Calculated properties

* NbAs (I4₁md), freestanding 0.68-nm-thick (112)-oriented thin film, 6 atomic layers thick, inequivalent surfaces, Nb termination on top: RPBE on rescaled r²SCAN geometries (remark: this method missed its lab check on elements' work functions) average work function of the top and bottom surfaces 4.01 eV
* diamond cubic Si (Fd3̄m), substitutional Ti (TiSi), charge -1, spin 1/2, about D2d symmetry, nucleus: Si with 4 Si at 2.35 to 2.36 Å, 5.95 Å from the atom with the most spin, mean of 4 alike: PBEsol on HSE06 geometries (remark: sensitive to the k-mesh; the isotropic part lacks core polarization) ²⁹Si isotropic hyperfine coupling constant 1.01 MHz, ²⁹Si anisotropic hyperfine parameter b (with A∥ = a + 2b) 0.15 MHz
* one Li atom on free-standing pristine monolayer 1H-WSe2, at 4% biaxial tension: HSE06+rVV10 on r²SCAN+rVV10 geometries (remark: the same calculation in r2SCAN+rVV10 missed its lab check) −ΔE_ads at the most stable site, relative to the free atom 1.85 eV, relative energy of the permeation transition state (reference: isolated atom) 0.40 eV
* OSG network (SiCOH) of composition Si₂₇C₁₈O₄₅H₅₄ with 1.5 silicon atoms per CH3 group, reaction Si-CH3 + H2 → Si-H + CH4 of one molecule with one Si-CH3 bond, attack at the Si of one SiO3C1 unit, 1.83 Å bond taken as typical, leaving C attached to 3 H and 1 Si at 109°, 110° and 113° to this bond: r²SCAN+rVV10 (remark: this method missed its lab check on reaction energies; the glass is a bond-switching model) Gibbs energy of reaction Δ_rG (25 °C, by-product as a free gas, all partial pressures 1 bar) 0.09 eV, Gibbs energy of reaction Δ_rG (400 °C, by-product as a free gas, all partial pressures 1 bar) 0.08 eV, Gibbs energy of reaction Δ_rG (900 °C, by-product as a free gas, all partial pressures 1 bar) 0.13 eV
* P21/c monoclinic HfO₂ with 3.12% La and 3.12% Gd cation-site substitution and 1.56% compensating O-site vacancies, relaxed lattice parameters and positions (zero stress), one Hf₃₀LaGdO₆₃ SQS, no configurational averaging: r2SCAN (remark: not checked against measurements) ⟨ε_∞⟩ 4.52
* non-crystalline InGaZnO₄, O atom (bonded to 2 In, 1 Ga and 1 Zn; 2.75 Å from the defect) at an O vacancy holding two H (charge 0; as two H on metals; the missing O was bonded to 2 Ga and 1 Zn; nearest metals Ga at 1.9 Å, Zn at 2.1 Å, Ga at 2.5 Å, Ga at 3.1 Å and Zn at 3.4 Å): r2SCAN (remark: not checked against measurements; a learned potential made the glass; with the core hole its sign may differ) initial-state O 1s core-level shift (CLS) from the mean O binding energy in the defect-free film 0.30 eV, defect-induced initial-state shift in the O 1s binding energy of the same atom -0.07 eV
* monoclinic HfO₂, Mn dopant on a Hf site (MnHf), charge +2, spin 5/2, about C1 symmetry, nucleus: O with 3 Hf at 2.05 to 2.12 Å, 5.23 Å from the atom with the most spin: DD-PBE0 on HSE06 geometries isotropic ¹⁷O hyperfine constant A_iso -2.56 MHz, ¹⁷O dipolar hyperfine coupling T (A∥ = a_iso + 2T) -3.22 MHz, ¹⁷O quadrupole coupling constant -0.84 MHz, atomic spin population (Voronoi partitioning) 0.093 electrons
* Ru (P63/mmc), adsorbed atomic H on the (0001) surface, unreconstructed, with the A step (close-packed, with a square microfacet), on the vicinal (01-19) surface with terraces 10.5 Å wide on average, between A and B steps in turn, one H per 8.1 Å of step, with H in the terrace's middle, in an hcp hollow, bonded to 3 Ru of the terrace: PBEsol height h above the ideal (unrelaxed) terrace 1.02 Å, shortest hydrogen-ruthenium distance 1.88 Å
* alpha-GeTe (R3m), Re dopant on a Ge site (ReGe): r²SCAN+rVV10 with HSE06 band edges (remark: a charge may not be stable; this method missed its lab check on levels) zero-phonon transition energy for electron capture by the q = +1 defect 0.40 eV, lattice reorganization energy λ (e⁻ capture, initial q = +1) 0.08 eV, luminescence band width at 300 K for capture of an electron by the defect with charge +1 0.15 eV
* Be and Sn co-doped wurtzite GaN (12.5% and 12.5% of cation sites, respectively), relaxed lattice parameters and positions (zero stress), one Ga₃₆Be₆Sn₆N₄₈ SQS, no configurational averaging: PBEsol (remark: the same calculation in r2SCAN+rVV10 missed its lab check) optical dielectric constant normal to the c-axis 6.25, high-frequency dielectric constant parallel to the c axis 6.53
* isolated neutral Cr–Ge atom pair, zero of energy at infinitely separated atoms, lowest electronic state obtained: scalar-relativistic PBE0 (remark: not checked against measurements) interatomic potential energy U(r) at r = 2 Å -0.297 eV, interatomic potential energy U(r) at r = 2.2 Å -1.047 eV
* gas-phase dissociative electron attachment e⁻ + AlBr3(NHMe2) → AlBr2(NHMe2) + Br⁻: r²SCAN-D4//ωB97X-D3(BJ) (remark: not checked against measurements) thermochemical threshold E_th(0 K) 1.20 eV